Simulation summary

formula & space group & system & method & remark & substitutional energy [eV] \\
\hline
C2CdO4 & P21/c, #14 & P-on-C substitution (P(C)), 1/8 substitution & DFT (r2SCAN) & doubtful: two programs disagree under PBEsol & -0.25 \\
rhombohedral double perovskite Ba2BiO6Ta & - & Mo-on-Bi substitution (Mo(Bi)), 1/4 substitution & r²SCAN+D3(BJ)-ATM & - & -1.36 \\